{"compound": "K2Mg5Pb3", "space_group": "#139", "method": "r2SCAN", "electrons per atom (filled shells, K 3p)": 6.0, "band centre from the Fermi level (filled shells, K 3p) [eV]": -15.49, "electrons per atom (filled shells, Pb 6s)": 1.8, "band centre from the Fermi level (filled shells, Pb 6s) [eV]": -8.77, "electrons per atom (filled shells, Pb 6p)": 4.2, "band centre from the Fermi level (filled shells, Pb 6p) [eV]": -1.99}
{"compound": "CsYBe2Cl8", "space_group": "R-3", "method": "r²SCAN+rVV10", "electrons per atom (filled shells, Cs 5p)": 6.0, "band centre from the valence band top (filled shells, Cs 5p) [eV]": -5.75, "electrons per atom (filled shells, Y 4d)": 1.5, "electrons per atom (filled shells, Cl 3p)": 5.4, "band centre from the valence band top (filled shells, Cl 3p) [eV]": -1.90}
{"compound": "Rb2BaMgBi2", "space_group": "#26", "method": "r²SCAN+rVV10", "electrons per atom (filled shells, Rb 4p)": 6.0, "band centre from the valence band top (filled shells, Rb 4p) [eV]": -12.41, "electrons per atom (filled shells, Ba 5p)": 6.0, "band centre from the valence band top (filled shells, Ba 5p) [eV]": -13.46, "electrons per atom (filled shells, Bi 6s)": 1.8, "band centre from the valence band top (filled shells, Bi 6s) [eV]": -9.65}
{"compound": "CaLa2Pd4Ga2", "space_group": "#12", "method": "r2SCAN", "electrons per atom (filled shells, Ga 4s)": 1.3, "band centre from the Fermi level (filled shells, Ga 4s) [eV]": -6.59, "electrons per atom (filled shells, Ga 4p)": 2.3, "band centre from the Fermi level (filled shells, Ga 4p) [eV]": -2.46}
{"compound": "ZrRh3In2", "space_group": "#65", "method": "r2SCAN", "electrons per atom (filled shells, In 5p)": 2.1, "band centre from the Fermi level (filled shells, In 5p) [eV]": -3.91}
{"compound": "C2H12FFeN6O8S2", "space_group": "#15", "method": "r²SCAN+rVV10", "electrons per atom (filled shells, N 2p)": 4.2, "band centre from the valence band top (filled shells, N 2p) [eV]": -4.77, "electrons per atom (filled shells, H 1s)": 0.5, "band centre from the valence band top (filled shells, H 1s) [eV]": -7.31, "electrons per atom (filled shells, S 3p)": 1.2, "band centre from the valence band top (filled shells, S 3p) [eV]": -6.28}
{"compound": "TiAuIn", "space_group": "#194", "method": "r2SCAN", "electrons per atom (filled shells, Ti 3d)": 3.0, "band centre from the Fermi level (filled shells, Ti 3d) [eV]": -2.04, "electrons per atom (filled shells, Au 5d)": 9.5, "band centre from the Fermi level (filled shells, Au 5d) [eV]": -5.69, "electrons per atom (filled shells, In 5s)": 1.2, "band centre from the Fermi level (filled shells, In 5s) [eV]": -6.58}
{"compound": "RbAuI2Br", "space_group": "#12", "method": "r²SCAN+rVV10", "electrons per atom (filled shells, Br 4p)": 5.5, "band centre from the valence band top (filled shells, Br 4p) [eV]": -2.29}
{"compound": "Tl2HgF4", "space_group": "#65", "method": "r2SCAN", "electrons per atom (filled shells, F 2p)": 5.6, "band centre from the valence band top (filled shells, F 2p) [eV]": -3.07}
{"compound": "NbVIr2Sn2", "space_group": "#6", "method": "r2SCAN", "electrons per atom (filled shells, Sn 5s)": 1.4, "band centre from the valence band top (filled shells, Sn 5s) [eV]": -7.82, "electrons per atom (filled shells, Sn 5p)": 2.9, "band centre from the valence band top (filled shells, Sn 5p) [eV]": -3.00}
{"compound": "Ba5PdN", "space_group": "#15", "method": "r2SCAN", "electrons per atom (filled shells, Ba 5p)": 6.0, "band centre from the Fermi level (filled shells, Ba 5p) [eV]": -14.27, "electrons per atom (filled shells, Pd 4d)": 9.7, "band centre from the Fermi level (filled shells, Pd 4d) [eV]": -2.78, "electrons per atom (filled shells, N 2p)": 4.7, "band centre from the Fermi level (filled shells, N 2p) [eV]": -1.97}
{"compound": "AgZn2Ga4", "space_group": "#1", "method": "r2SCAN", "electrons per atom (filled shells, Ga 4p)": 2.3, "band centre from the Fermi level (filled shells, Ga 4p) [eV]": -3.84}